- B₂O₃ in P1: r²SCAN magnetic moment 0.0 μB per atom